Calculated properties

When the protonolysis reaction WF6(g) + HBr(g) → WBrF5(g) + HF(g) is calculated with ωB97M-V//ωB97X-D3(BJ) (remark: this method missed its lab check on activation energies; part of the path wasn't followed, so the barrier may be higher), the activation enthalpy at 298 K (from separated reactants, singlet path) is 111.8 kJ/mol.

When the protonolysis reaction MoOF4(g) + H2O2(g) → MoO(OOH)F3(g) + HF(g) is calculated with PW6B95-D3(BJ)//ωB97X-D3(BJ) (remark: the same calculation in ωB97M-V missed its lab check on activation energies), the activation enthalpy at 298 K (from separated reactants, singlet path) is 34.3 kJ/mol.

When the gas-phase protolysis MgCp2 + HCOOH → Mg(HCOO)Cp + CpH is calculated with PW6B95-D3(BJ)//ωB97X-D3(BJ) (remark: the same calculation in ωB97M-V missed its lab check on activation energies), the activation enthalpy at 298 K (from separated reactants, singlet path) is -17.9 kJ/mol.

When the gas-phase protolysis Ru(C2H5)Cp(CO)2 + PH3 → Ru(C2H5)(PH2)(CO)2 + CpH is calculated with PW6B95-D3(BJ)//ωB97X-D3(BJ) (remark: the same calculation in ωB97M-V missed its lab check on activation energies; the saddle lies below the separated products), the activation enthalpy at 298 K (from separated reactants, singlet path) is 138.0 kJ/mol.

We ran CCSD(T)//ωB97X-D3(BJ) on the gas-phase reaction AlH(CH3)2 + (CH3)3CNH2 → AlH((CH3)3CNH)(CH3) + CH4 (remark: the same calculation in ωB97M-V missed its lab check on activation energies) and found that its activation enthalpy at 298 K (from separated reactants, singlet path) is 13.7 kJ/mol.

When the gas-phase reaction Ru(C2H5)Cp(CO)2 + SiH(OSiH3)3 → RuH(C2H5)(CO)2 + Si(OSiH3)3(cyclo[CHCHCHCHCH]) (second reactant: a molecular model of a hydride; surface modeled: silica) is calculated with PW6B95-D3(BJ)//ωB97X-D3(BJ) (remark: not checked against measurements), the activation enthalpy at 298 K (from separated reactants, singlet path) is 174.1 kJ/mol.

We ran PW6B95-D3(BJ)//ωB97X-D3(BJ) on the gas-phase abstraction Rh(EtCp)(chd) + OH → Rh(cyclo[C(CHCH3)CHCHCHCH])(chd) + H2O (chd: 1,3-cyclohexadiene) (remark: the same calculation in ωB97M-V missed its lab check on activation energies; a lower saddle may exist) and found that its activation enthalpy at 298 K (from separated reactants, doublet path) is -17.4 kJ/mol.

We ran ωB97M-V//ωB97X-D3(BJ) on the gas-phase abstraction IrH(PF3)4 + Cl → Ir(PF3)4 + HCl (remark: this method missed its lab check on activation energies; strong spin-orbit coupling is left out) and found that its activation enthalpy at 298 K (from separated reactants, doublet path) is -37.7 kJ/mol.

We ran PW6B95-D3(BJ)//ωB97X-D3(BJ) on the gas-phase reaction Ir(EtCp)(CO)2 + CH3 → Ir(cyclo[C(CHCH3)CHCHCHCH])(CO)2 + CH4 (remark: the same calculation in ωB97M-V missed its lab check on activation energies) and found that its activation enthalpy at 298 K (from separated reactants, doublet path) is 25.1 kJ/mol.

When the gas-phase oxidative addition Ir(hfac)(CO)2 + N2H4 → Ir(hfac)(NH2)2(CO)2 (hfac: hexafluoroacetylacetonate) is calculated with PBE0-D3(BJ)//ωB97X-D3(BJ) (remark: the same calculation in ωB97M-V missed its lab check on activation energies; spin-contaminated), the activation enthalpy at 298 K (from separated reactants, singlet path) is 172.1 kJ/mol.

When the gas-phase oxidative addition NbCp(CO)3 + H2O → NbHCp(OH)(CO)3 is calculated with ωB97M-V//ωB97X-D3(BJ) (remark: this method missed its lab check on activation energies), the activation enthalpy at 298 K (from separated reactants, singlet path) is 26.5 kJ/mol.

When the gas-phase abstraction MoH2(EtCp)2 + CH3 → MoH2(cyclo[C(CHCH3)CHCHCHCH])(EtCp) + CH4 is calculated with r2SCAN-D4//ωB97X-D3(BJ) (remark: the same calculation in ωB97M-V missed its lab check on activation energies), the activation enthalpy at 298 K (from separated reactants, doublet path) is 21.6 kJ/mol.